First-principles data

tetragonal zircon BiVO4 [I41/amd]
functional: DFT-r2SCAN
electronic permittivity by r2SCAN: 5.33

ZrOSe [P2_13]
functional: DFT-r2SCAN
electronic permittivity by r2SCAN: 8.21

Cu2BeGeTe4 [I-4]
functional: DFT-r2SCAN
electronic permittivity by r2SCAN: 14.04

GeSiO4 [I-4]
functional: DFT-r2SCAN
electronic permittivity by r2SCAN: 2.37

MgAl2GeN4 [I-42m]
functional: DFT-r2SCAN
electronic permittivity by r2SCAN: 4.49

CaGa2S4 [Cccm]
functional: DFT-r2SCAN
electronic permittivity by r2SCAN: 5.17

CaTi3O7 [Pnma]
functional: DFT-r2SCAN
electronic permittivity by r2SCAN: 3.73

Li2CdSnS4 [Pmn2_1]
functional: DFT-r2SCAN
electronic permittivity by r2SCAN: 4.58